Computed values

## orthorhombic LiCaP (space group #62)
r2SCAN results
lattice thermal conductivity along a at 300 K by the Boltzmann equation in r2SCAN: 4.83 W/(m K)
lattice thermal conductivity along b at 300 K by the Boltzmann equation in r2SCAN: 5.76 W/(m K)
lattice thermal conductivity along c at 300 K by the Boltzmann equation in r2SCAN: 3.48 W/(m K)
free path beyond which half of the heat is carried at 300 K by the Boltzmann equation in r2SCAN: 21.6 nm
mean lattice thermal conductivity with one isotope of each element at 300 K by the Boltzmann equation in r2SCAN: 4.77 W/(m K)
share of the heat-carrying phonons' scattering that is by four-phonon collisions at 300 K by the Boltzmann equation in r2SCAN: 6.0 %

## cubic Ge3P4 (space group #215)
r2SCAN results
lattice thermal conductivity along a at 300 K by the Boltzmann equation in r2SCAN: 24.62 W/(m K)
lattice thermal conductivity along b at 300 K by the Boltzmann equation in r2SCAN: 24.62 W/(m K)
lattice thermal conductivity along c at 300 K by the Boltzmann equation in r2SCAN: 24.62 W/(m K)
free path beyond which half of the heat is carried at 300 K by the Boltzmann equation in r2SCAN: 102.7 nm
mean lattice thermal conductivity with one isotope of each element at 300 K by the Boltzmann equation in r2SCAN: 29.90 W/(m K)
share of the heat-carrying phonons' scattering that is by four-phonon collisions at 300 K by the Boltzmann equation in r2SCAN: 6.8 %

## orthorhombic AgGaTeSe (space group #24)
r2SCAN results
lattice thermal conductivity along a at 300 K by the Boltzmann equation in r2SCAN: 0.69 W/(m K)
lattice thermal conductivity along b at 300 K by the Boltzmann equation in r2SCAN: 0.76 W/(m K)
lattice thermal conductivity along c at 300 K by the Boltzmann equation in r2SCAN: 0.67 W/(m K)
free path beyond which half of the heat is carried at 300 K by the Boltzmann equation in r2SCAN: 9.9 nm
mean lattice thermal conductivity with one isotope of each element at 300 K by the Boltzmann equation in r2SCAN: 0.71 W/(m K)
share of the heat-carrying phonons' scattering that is by four-phonon collisions at 300 K by the Boltzmann equation in r2SCAN: 31.0 %

## β-NaFeO2-type ZnGeN2
r2SCAN results
lattice thermal conductivity along a at 300 K by the Boltzmann equation in r2SCAN: 61.97 W/(m K)
lattice thermal conductivity along b at 300 K by the Boltzmann equation in r2SCAN: 63.68 W/(m K)
lattice thermal conductivity along c at 300 K by the Boltzmann equation in r2SCAN: 66.30 W/(m K)
free path beyond which half of the heat is carried at 300 K by the Boltzmann equation in r2SCAN: 464.1 nm
mean lattice thermal conductivity with one isotope of each element at 300 K by the Boltzmann equation in r2SCAN: 69.09 W/(m K)
share of the heat-carrying phonons' scattering that is by four-phonon collisions at 300 K by the Boltzmann equation in r2SCAN: 3.7 %

## trigonal AlSiTe3 (space group #162)
r2SCAN+rVV10 results
lattice thermal conductivity along a at 300 K by the Boltzmann equation in r2SCAN: 6.53 W/(m K)
lattice thermal conductivity along b at 300 K by the Boltzmann equation in r2SCAN: 6.53 W/(m K)
lattice thermal conductivity along c at 300 K by the Boltzmann equation in r2SCAN: 1.14 W/(m K)
free path beyond which half of the heat is carried at 300 K by the Boltzmann equation in r2SCAN: 54.2 nm
mean lattice thermal conductivity with one isotope of each element at 300 K by the Boltzmann equation in r2SCAN: 4.88 W/(m K)
share of the heat-carrying phonons' scattering that is by four-phonon collisions at 300 K by the Boltzmann equation in r2SCAN: 7.0 %

## NaMg2F5 (space group Cmcm)
r2SCAN results
lattice thermal conductivity along a at 300 K by the Boltzmann equation in r2SCAN: 5.85 W/(m K)
lattice thermal conductivity along b at 300 K by the Boltzmann equation in r2SCAN: 3.82 W/(m K)
lattice thermal conductivity along c at 300 K by the Boltzmann equation in r2SCAN: 4.73 W/(m K)
free path beyond which half of the heat is carried at 300 K by the Boltzmann equation in r2SCAN: 9.9 nm
mean lattice thermal conductivity with one isotope of each element at 300 K by the Boltzmann equation in r2SCAN: 4.81 W/(m K)
share of the heat-carrying phonons' scattering that is by four-phonon collisions at 300 K by the Boltzmann equation in r2SCAN: 13.7 %

## trigonal Mg2Ga2SeS4 (space group #164)
r2SCAN+rVV10 results
lattice thermal conductivity along a at 300 K by the Boltzmann equation in r2SCAN: 13.10 W/(m K)
lattice thermal conductivity along b at 300 K by the Boltzmann equation in r2SCAN: 13.10 W/(m K)
free path beyond which half of the heat is carried at 300 K by the Boltzmann equation in r2SCAN: 43.4 nm
share of the heat-carrying phonons' scattering that is by four-phonon collisions at 300 K by the Boltzmann equation in r2SCAN: 6.5 %

## SrZn3O4 (space group Cm)
r2SCAN results
lattice thermal conductivity along a at 300 K by the Boltzmann equation in r2SCAN: 3.26 W/(m K)
lattice thermal conductivity along b at 300 K by the Boltzmann equation in r2SCAN: 5.17 W/(m K)
lattice thermal conductivity along c at 300 K by the Boltzmann equation in r2SCAN: 3.80 W/(m K)
free path beyond which half of the heat is carried at 300 K by the Boltzmann equation in r2SCAN: 27.0 nm
mean lattice thermal conductivity with one isotope of each element at 300 K by the Boltzmann equation in r2SCAN: 4.03 W/(m K)
share of the heat-carrying phonons' scattering that is by four-phonon collisions at 300 K by the Boltzmann equation in r2SCAN: 15.3 %

## monoclinic Mg4ZnO5 (space group #12)
r2SCAN results
lattice thermal conductivity along a at 300 K by the Boltzmann equation in r2SCAN: 15.73 W/(m K)
lattice thermal conductivity along b at 300 K by the Boltzmann equation in r2SCAN: 21.17 W/(m K)
lattice thermal conductivity along c at 300 K by the Boltzmann equation in r2SCAN: 14.03 W/(m K)
free path beyond which half of the heat is carried at 300 K by the Boltzmann equation in r2SCAN: 52.4 nm
mean lattice thermal conductivity with one isotope of each element at 300 K by the Boltzmann equation in r2SCAN: 16.89 W/(m K)
share of the heat-carrying phonons' scattering that is by four-phonon collisions at 300 K by the Boltzmann equation in r2SCAN: 8.2 %

## orthorhombic InAsSe (space group #62)
r2SCAN+rVV10 results
lattice thermal conductivity along a at 300 K by the Boltzmann equation in r2SCAN: 4.18 W/(m K)
lattice thermal conductivity along b at 300 K by the Boltzmann equation in r2SCAN: 10.78 W/(m K)
lattice thermal conductivity along c at 300 K by the Boltzmann equation in r2SCAN: 0.92 W/(m K)
free path beyond which half of the heat is carried at 300 K by the Boltzmann equation in r2SCAN: 47.7 nm
mean lattice thermal conductivity with one isotope of each element at 300 K by the Boltzmann equation in r2SCAN: 5.33 W/(m K)
share of the heat-carrying phonons' scattering that is by four-phonon collisions at 300 K by the Boltzmann equation in r2SCAN: 10.4 %

## chalcopyrite MgGeP2
r2SCAN results
lattice thermal conductivity along a at 300 K by the Boltzmann equation in r2SCAN: 22.57 W/(m K)
lattice thermal conductivity along b at 300 K by the Boltzmann equation in r2SCAN: 22.57 W/(m K)
lattice thermal conductivity along c at 300 K by the Boltzmann equation in r2SCAN: 25.86 W/(m K)
free path beyond which half of the heat is carried at 300 K by the Boltzmann equation in r2SCAN: 197.0 nm
mean lattice thermal conductivity with one isotope of each element at 300 K by the Boltzmann equation in r2SCAN: 24.99 W/(m K)
share of the heat-carrying phonons' scattering that is by four-phonon collisions at 300 K by the Boltzmann equation in r2SCAN: 6.4 %

## CuGePS (space group R3m)
r2SCAN+rVV10 results
remark: without scattering by electrons
lattice thermal conductivity along a at 300 K by the Boltzmann equation in r2SCAN: 21.34 W/(m K)
lattice thermal conductivity along b at 300 K by the Boltzmann equation in r2SCAN: 21.34 W/(m K)
lattice thermal conductivity along c at 300 K by the Boltzmann equation in r2SCAN: 18.54 W/(m K)
mean lattice thermal conductivity with one isotope of each element at 300 K by the Boltzmann equation in r2SCAN: 21.23 W/(m K)
lattice thermal conductivity in its best direction at 300 K by the Boltzmann equation in r2SCAN: 21.34 W/(m K)

## MgSiO3 post-perovskite
r2SCAN results
lattice thermal conductivity along a at 300 K by the Boltzmann equation in r2SCAN: 25.45 W/(m K)
lattice thermal conductivity along b at 300 K by the Boltzmann equation in r2SCAN: 9.96 W/(m K)
lattice thermal conductivity along c at 300 K by the Boltzmann equation in r2SCAN: 15.89 W/(m K)
free path beyond which half of the heat is carried at 300 K by the Boltzmann equation in r2SCAN: 12.2 nm
mean lattice thermal conductivity with one isotope of each element at 300 K by the Boltzmann equation in r2SCAN: 17.43 W/(m K)
share of the heat-carrying phonons' scattering that is by four-phonon collisions at 300 K by the Boltzmann equation in r2SCAN: 9.1 %
measured: MgSiO3 (enstatite, Pbca): thermal conductivity 4.47 W/(m K) (293 K), thermal conductivity 4.34 W/(m K) (293 K)

## rhombohedral Tb7RhI12 (space group #148)
r2SCAN results
lattice thermal conductivity along a at 300 K by the Boltzmann equation in r2SCAN: 0.49 W/(m K)
lattice thermal conductivity along b at 300 K by the Boltzmann equation in r2SCAN: 0.49 W/(m K)
lattice thermal conductivity along c at 300 K by the Boltzmann equation in r2SCAN: 0.54 W/(m K)
free path beyond which half of the heat is carried at 300 K by the Boltzmann equation in r2SCAN: 25.6 nm
mean lattice thermal conductivity with one isotope of each element at 300 K by the Boltzmann equation in r2SCAN: 0.50 W/(m K)
share of the heat-carrying phonons' scattering that is by four-phonon collisions at 300 K by the Boltzmann equation in r2SCAN: 8.0 %

## hexagonal SrTa4O11 (space group #182)
r2SCAN results
lattice thermal conductivity along a at 300 K by the Boltzmann equation in r2SCAN: 1.74 W/(m K)
lattice thermal conductivity along b at 300 K by the Boltzmann equation in r2SCAN: 1.74 W/(m K)
lattice thermal conductivity along c at 300 K by the Boltzmann equation in r2SCAN: 3.09 W/(m K)
free path beyond which half of the heat is carried at 300 K by the Boltzmann equation in r2SCAN: 9.3 nm
mean lattice thermal conductivity with one isotope of each element at 300 K by the Boltzmann equation in r2SCAN: 2.23 W/(m K)
share of the heat-carrying phonons' scattering that is by four-phonon collisions at 300 K by the Boltzmann equation in r2SCAN: 21.8 %

## rhombohedral LuBiO3 (space group #161)
r2SCAN results
lattice thermal conductivity along a at 300 K by the Boltzmann equation in r2SCAN: 3.47 W/(m K)
lattice thermal conductivity along b at 300 K by the Boltzmann equation in r2SCAN: 3.47 W/(m K)
lattice thermal conductivity along c at 300 K by the Boltzmann equation in r2SCAN: 3.49 W/(m K)
free path beyond which half of the heat is carried at 300 K by the Boltzmann equation in r2SCAN: 34.4 nm
mean lattice thermal conductivity with one isotope of each element at 300 K by the Boltzmann equation in r2SCAN: 3.48 W/(m K)
share of the heat-carrying phonons' scattering that is by four-phonon collisions at 300 K by the Boltzmann equation in r2SCAN: 13.7 %